Computed values

YIn(BO3)2 (R-3) by HSE06 -> computed E_g^dir 6.29 eV, computed SOC-corrected band gap 5.82 eV, mass density 4.78 g/cm^3, formation energy with respect to competing phases 17 meV/atom
Ba3In8Al6Si6O35F2 (C2, no. 5) by G0W0@r2SCAN, before the exciton -> computed G0W0 band gap without excitonic effects 4.30 eV